DFT results

r²SCAN run on Au8 Ge1 Pb3 [P-4m2, tetragonal] (remark: doubtful: the cell and its end members may not have kept one structure) finished: energy relative to the composition-weighted average of Au2Pb and Au2Ge in their Fd-3m forms = -4.111 meV per atom
r²SCAN run on Au8 Ge3 Pb1 [P-4m2, tetragonal] (remark: doubtful: the cell and its end members may not have kept one structure) finished: energy relative to the composition-weighted average of Au2Pb and Au2Ge in their Fd-3m forms = -27.45 meV per atom